DFT results

Formula, Symmetry, Functional, Result
CoMgKCl₅, C2/c, r2SCAN+U+rVV10, E above hull 37 meV atom⁻¹; density ρ 2.49 g/cc
Zn₂Ag₃Ba₂, Cmcm, r²SCAN, real part of the dielectric function at 633 nm -10; ε″(633 nm) 13